C11b MoSi2 with Ti substituted on Si sites at the (114)[1-10] symmetric tilt grain boundary, solute concentration at the boundary of 1 atom/0.81 nm² | r²SCAN (remark: not checked against measurements) | lowest segregation energy, referenced to a substitutional site in bulk MoSi2 (negative values favour segregation): -1.49 eV
tetragonal MoSi2(110)/β-Si3N4(0001) coincidence interface with Co substituting for Mo, substitution at the most open Mo site, coverage one solute per 0.53 nm², 3 and 1 surface cells matched, relative rotation 29.9°, Si3N4 strained 3.1% and 2.8% | r²SCAN (remark: not checked against measurements; an idealized interface, with no sites tried inside the Si3N4) | segregation energy relative to a substitutional site in bulk MoSi2 (negative = favorable segregation): -2.73 eV
As on the Si site at the coincidence interface between tetragonal MoSi2(110) and Ti-terminated TiN(111), one solute atom per 0.71 nm², with TiN strained 0.9% and 0.6% to fit a 4:9 surface-cell match at 0.1° rotation | RPBE (remark: not checked against measurements; an idealized interface, with no sites tried inside the TiN) | lowest segregation energy, referenced to a substitutional site in bulk MoSi2 (negative values favour segregation): -0.38 eV